DFT results

With SCAN, we obtain for MoTe2 (C2/m) a N(E) within ~0.2 eV of EF of 0.238 states/eV per atom.
Calculations on Ga3InP2Sb2 (Cmm2) (-3% axial strain in the [100] direction) with PET-OMat-S (machine-learned potential) yield a V/N of 26.3 Å³ per atom.
Calculations on CoMnMoZn (F-43m) with MACE-MPA-0 (machine-learned potential) yield a V/N of 12.8 Å³ per atom.
Calculations on SrZrTeO6 (P312) with PBEsol yield a modulus of rigidity (Hill average) of 41.94 GPa, a Young's modulus (Voigt–Reuss–Hill average) of 109.2 GPa, a single-crystal elastic constant C11 of 208.4 GPa, a single-crystal elastic constant C12 of 108.8 GPa and a single-crystal elastic constant C13 of 51.45 GPa.
Calculations on Ge2LaPd2Zr (P-3m1) with vdW-DF2 yield a formation enthalpy of -0.75 eV/atom.
With HSE06, we obtain for N2TaW (Imm2) a formation enthalpy of -0.67 eV/atom.
With PBEsol, we obtain for Cu2HgGeSe2Te2 (C2) a computed VBM–CBM gap of 0.00 eV.
Calculations on Al10TaTi (R-3) (-1.5% (11-20) biaxial strain) with MACE-MPA-0 (machine-learned potential) yield a V/N of 15.5 Å³ per atom.
With r2SCAN, we obtain for Au2PdSn4 (R-3m) (with the lattice vectors of PdCu2Sn4) an average nearest-neighbor distance of 2.666 Å and a mean distance between the gold site and the 8 closest atoms of 2.757 Å.
Calculations on Pb2Ti5Zn (I4/mmm) with BEEF-vdW yield a N(E) within ~0.2 eV of EF of 1.212 states/eV per atom.
Calculations on Cs2ScTe4Y (P-3m1) with HSE06 yield a computed min. direct gap of 2.463 eV, a modulus of rigidity (Hill average) of 17.25 GPa, a Young's modulus (Voigt–Reuss–Hill average) of 43.25 GPa, a single-crystal elastic constant C11 of 49.97 GPa, a single-crystal elastic constant C12 of 18.18 GPa and a single-crystal elastic constant C13 of 17.68 GPa.
With LDA, we obtain for Cu5Mo (P-62m) a N(E) within ~0.2 eV of EF of 0.512 states/eV per atom.